orthorhombic Ti5Ba2O9 (Pmm2) | r²SCAN+U | mean atomic volume 12 Å³ per atom